Computed values

As measured, SrTiO3 (perovskite, cubic, Pm-3m) has a bulk modulus of 174.1 GPa (298 K, adiabatic, from single-crystal elastic constants, ultrasonic pulse). We ran PBEsol on tetragonal SrTiO3 (space group I4/mcm) and found that its compression modulus is 182 GPa.
We ran SevenNet-0 (machine-learned potential) on W4NbMoGe4Si8 (space group Amm2) and found that its compression modulus is 189 GPa.
When Ba4PdRh7Cd4 (space group Cm) is calculated with PET-OMat-S (machine-learned potential), the compression modulus is 38 GPa.
We ran PET-OMAD-S (machine-learned potential) on Nb2VW9 (space group Immm) and found that its compression modulus is 261 GPa.
When CoNiAgSb4 (space group C2/m) is calculated with MACE-MPA-0 (machine-learned potential), the compression modulus is 78 GPa.
We ran r2SCAN on Ca2Pt2GaSn3 (space group Cm) and found that its compression modulus is 72 GPa.
We ran r2SCAN on U3Ga5 (space group Cmmm) and found that its compression modulus is 122 GPa.
We ran PBEsol on La4Cu2O (space group I4/mmm) and found that its compression modulus is 67 GPa.
When FeCoPdNi (space group P4mm) is calculated with EAM (force field), the compression modulus is 166 GPa.
When nadorite (PbSbO2Cl) is calculated with MACE-MPA-0 (machine-learned potential), the compression modulus is 52 GPa.
When Ta3VPt8Ni4 (space group I222) is calculated with MACE-MPA-0 (machine-learned potential), the compression modulus is 260 GPa.
We ran MACE-MPA-0 (machine-learned potential) on In3Cu2Co2Sb3 (space group P3m1) and found that its compression modulus is 71 GPa.
We ran PET-OMAD-S (machine-learned potential) on Y2HfN3 (space group I4/mmm) and found that its compression modulus is 203 GPa.
When BeHg3Te4 (space group I-42m) is calculated with PBEsol, the compression modulus is 46 GPa.
When HgZn2SeTe2 (space group Pm) is calculated with Stillinger-Weber (force field), the compression modulus is 58 GPa.
When Ti2CPb (space group C2/m) is calculated with HSE12s, the compression modulus is 132 GPa.
When PtCoCu2Al4 (space group I4/mmm) is calculated with PET-OMat-S (machine-learned potential), the compression modulus is 144 GPa.
We ran PBEsol on Cu3Ag3Sn2Sb2 (space group Pm) and found that its compression modulus is 88 GPa.
When Mg3AuZn2 (space group P4/mmm) is calculated with PBEsol, the compression modulus is 65 GPa.
Measurements on PbTe (Fm-3m) find a bulk modulus of 39 GPa (cubic, 298 K). When altaite (PbTe) is calculated with PBEsol, the compression modulus is 45 GPa.
We ran r2SCAN on YFe2GeP (space group I4mm) and found that its compression modulus is 150 GPa.
When Ag2CuSnS4 (space group I-4) is calculated with PET-OMat-S (machine-learned potential), the compression modulus is 59 GPa.
We ran MACE-MPA-0 (machine-learned potential) on Pd4Cd4Ag (space group Imm2) and found that its compression modulus is 92 GPa.
We ran PBEsol on VMo2 (space group C2/m) and found that its compression modulus is 256 GPa.
When ordered W0.5Mo0.5Si0.5Ge1.5 (space group Cm) is calculated with PBEsol, the compression modulus is 195 GPa.
When La2Co2Pb3GeSi2 (space group C2) is calculated with r2SCAN, the compression modulus is 79 GPa.
When ordered Zr0.75Ti0.25CoGe (space group Pm) is calculated with PET-OMat-S (machine-learned potential), the compression modulus is 155 GPa.
We ran PET-MAD-S 1.6 (machine-learned potential) on NbRhPtCu (space group I-4m2) and found that its compression modulus is 216 GPa.
We ran PBEsol on CaInGe (space group P63/mmc) and found that its compression modulus is 46 GPa.
When CrCo3 (space group I4/mmm) is calculated with SevenNet-0 (machine-learned potential), the compression modulus is 176 GPa.
We ran r2SCAN on Ca4Pt4Si3Ge (space group R3) and found that its compression modulus is 89 GPa.
When Fe4Pt3Pd2 (space group C2/m) is calculated with PBEsol, the compression modulus is 219 GPa.